Calculated properties

[r2SCAN+D3(BJ)] cubic lithium sulfide (Li₂S) [Pn-3m, no. 224]: electron effective mass = 0.42 m_0
[GLLB-SC] BaFCl [P4/nmm], -1.5% biaxial strain in the (100) plane: electron effective mass = 0.55 m_0
[DFT (LDA)] trigonal CdMgSSe [P3m1, no. 156]: electron effective mass = 0.14 m_0
[DFT-PBEsol] rhombohedral GaAlAsSb [R3m, no. 160]: electron effective mass = 0.07 m_0
[DFT-PBE] In2GaAlO6 [P-6m2], +1.6% uniaxial strain along [0001]: electron effective mass = 0.22 m_0
[DFT-PBE] Sn2GeSi3N8 [Pm], -2.4% uniaxial strain along [001]: electron effective mass = 0.33 m_0
[PW91] tetragonal Hf₃ZrO₈ [P-42m, no. 111], +1% (001) biaxial strain: electron effective mass = 0.86 m_0
[r2SCAN+rVV10] orthorhombic magnesium cobaltite (MgCo₂O₄) [Pmmn, no. 59], -3.6% (100) biaxial strain: electron effective mass = 1.20 m_0
[DFT-PBEsol] tetragonal Na₂SnPbI₆ [P4/mmm, no. 123]: electron effective mass = 0.10 m_0
[DFT (LDA)] lead chloride (PbCl₂), isolated sheet: electron effective mass = 0.38 m_0
[DFT-PBEsol] alpha-gallium fluoride: electron effective mass = 0.50 m_0
[PBE+D3] orthorhombic Ga₃AlP₄ [Amm2, no. 38], at 4.5 gigapascals (remark: doubtful): electron effective mass = 0.40 m_0
[WC] trigonal BaCd₂P₂ [P-3m1, no. 164], +1% (11-20) biaxial strain: electron effective mass = 0.06 m_0
[DFT-PBE] HfZrO4 [C2/m], +0.5% biaxial strain in the (010) plane: electron effective mass = 0.91 m_0
[DFT-PBEsol] trigonal Rb₄TiPtH₁₂ [P-3m1, no. 164]: electron effective mass = 3.72 m_0
[r2SCAN+D3(BJ)] triclinic Zr₃Se₂S₄ [P-1, no. 2], -0.5% (001) biaxial strain (remark: doubtful): electron effective mass = 0.58 m_0
[DFT-PBEsol] cubic TiRuTe [F-43m, no. 216], +1.5% (111) biaxial strain: electron effective mass = 0.62 m_0
[DFT-PBEsol] rock-salt SrSe [Fm-3m]: electron effective mass = 0.37 m_0
[DFT-PBE] trigonal SnSiO₄ [P-3m1, no. 164]: electron effective mass = 0.44 m_0
[DFT-PBE] orthorhombic KFeHf₂O₆ [Amm2, no. 38] (remark: doubtful): electron effective mass = 4.75 m_0
[DFT-PBE] rock-salt rubidium bromide [Fm-3m, no. 225], +1% (001) biaxial strain: electron effective mass = 0.38 m_0
[DFT-r2SCAN] titanium dioxide-II [Pbcn, no. 60], ε = -3% along [010], all other strain components zero (remark: doubtful): electron effective mass = 2.91 m_0; vs expt.: unstrained TiO2 (anatase, I41/amd): electron mass 1 m_e (single crystal)
[DFT-PBEsol] orthorhombic HfWO₅ [Pmn2₁, no. 31]: electron effective mass = 0.74 m_0
[DFT-r2SCAN] Al2BN3 [P3m1], at 8 GPa (remark: doubtful): electron effective mass = 0.66 m_0
[vdW-DF-cx] cubic calcium thioaluminate (CaAl₂S₄) [Fd-3m, no. 227]: electron effective mass = 0.49 m_0
[GFN1-xTB (tight binding)] α-silicon nitride: electron effective mass = 0.88 m_0; vs expt.: Si3N4 (amorphous): electron mass 0.5 m_e (film, approximate value)
[DFT-PBEsol] 15R-ZnS [R3m]: electron effective mass = 0.17 m_0; vs expt.: ZnS (phase not stated): electron mass 0.28 m_e (at Γ)
[DFT-PBE] hexagonal InGaS₂ [P-6m2, no. 187]: electron effective mass = 0.16 m_0
[DFT-PBEsol] monoclinic LiCaHSiO₄ [P2₁, no. 4]: electron effective mass = 0.49 m_0
[DFT-PBE] monoclinic Ga₃AlO₆ [Cm, no. 8], uniaxially strained by +1.5% along [001]: electron effective mass = 0.26 m_0
[DFT-PBEsol] monoclinic PbCdS₂O₆ [Pm, no. 6], +1.5% (001) biaxial strain: electron effective mass = 1.12 m_0
[DFT-PBEsol] monoclinic dicalcium silicate (Ca₂SiO₄) [P2₁/c, no. 14]: electron effective mass = 0.47 m_0